Calculated properties

Crystal  Space group  Theory  Remark  Formation energy referenced to the Cmmm phases of Pt<sub>4</sub>NiAl<sub>5</sub> and Pt<sub>4</sub>NiCo<sub>5</sub> [meV atom⁻¹]
orthorhombic Pt<sub>4</sub>NiAl<sub>2</sub>Co<sub>3</sub>  Amm2, orthorhombic  AM05  doubtful: it includes the strain energy of another functional's geometry  -39.21